{"compound": "Ca₂LaReO₄(PO₄)₂", "space_group": "I4₁/amd", "method": "DFT (r2SCAN)", "E_f [eV/atom]": -2.85}
{"compound": "Ca3N2", "space_group": "C2/m", "method": "DFT (r2SCAN)", "E_f [eV/atom]": -0.92, "experiment": "Ca3N2 (Ia-3): formation enthalpy = -435 kJ/mol (298 K)"}
{"compound": "Mn3Pt4Al", "space_group": "P4/mmm", "method": "DFT (r2SCAN)", "E_f [eV/atom]": -0.83}
{"compound": "Pr₅Th₃N₈", "space_group": "R-3m", "method": "DFT (r2SCAN)", "E_f [eV/atom]": -1.66}
{"compound": "Ba₂Ir₃Ge₃", "space_group": "P6₃/mcm", "method": "r²SCAN+rVV10", "E_f [eV/atom]": -0.39}
{"compound": "Cd₃ZnTe₂Se₂", "space_group": "Pmn2₁", "method": "r²SCAN+rVV10", "E_f [eV/atom]": -0.62}
{"compound": "CaY₂Zr₂C₃", "space_group": "P6₃/mmc", "method": "DFT (r2SCAN)", "E_f [eV/atom]": -0.60}
{"compound": "Ba₅Bi₂O₂", "space_group": "P4/mmm", "method": "r²SCAN+rVV10", "E_f [eV/atom]": -1.93}